Simulation summary

r2SCAN+rVV10 gives TaOSe in P2₁/c a calculated band gap of 0.1 eV.
r2SCAN+rVV10 gives C6H8BrNO in P21/c an elastic constant (C46) of 0.3 GPa.